Calculated properties

Rh/AlP stack on (110) silicon (AlP thickness: 3 atomic layers) by DFT (PBEsol) → log₁₀ of the areal density of midgap states 13.18 per eV and cm², interface separation work (W_sep) 2.21 J/m^2
Pt/P/3-layer AlP/Si(110) stack by DFT (PBEsol) → log₁₀ of the areal density of midgap states 13.29 per eV and cm², interface separation work (W_sep) 1.93 J/m^2
Al contact to GaP(110) via As-capped 2-atomic-layer AlP by DFT (PBEsol) → log₁₀ of the areal density of midgap states 13.37 per eV and cm², interface separation work (W_sep) 1.48 J/m^2
calcium overlayer separated from the (110) surface of GaP by 2 planes of AlP by DFT (PBEsol) → log₁₀ of the areal density of midgap states 13.33 per eV and cm², interface separation work (W_sep) 2.46 J/m^2
Ag on 2-plane MgS on GaAs(110) by DFT (PBEsol) → log₁₀ of the areal density of midgap states 13.38 per eV and cm², interface separation work (W_sep) 1.19 J/m^2
Zn contact to GaP(110) through H-capped 1-atomic-layer Si by DFT (PBEsol) → log₁₀ of the areal density of midgap states 13.61 per eV and cm², interface separation work (W_sep) 0.197 J/m^2
rhodium overlayer separated from the (110) surface of GaP by 2 planes of BeTe by LDA → log₁₀ of the areal density of midgap states 13.48 per eV and cm², interface separation work (W_sep) 1.52 J/m^2, slope parameter S 0.31